DFT results

[transition-state theory on optB88-vdW//r²SCAN+rVV10] amorphous Ta2O5 with 4.7 OH per 100 Å² of surface, reaction Ru(EtCp)2 → Ru(EtCp)* + EtCp* (Ru(EtCp)2 = bis(ethylcyclopentadienyl)ruthenium), 1.27 nm² cell, gas at 10 Pa (remark: r2SCAN+rVV10 missed its lab check on sticking probabilities; a lower path may exist; one patch of a glass that a learned potential made; the slab has a lower form; with estimated vibrations): log10 of the rate constant of the reaction from the adsorbed state in s⁻¹ (250 °C) = -15.5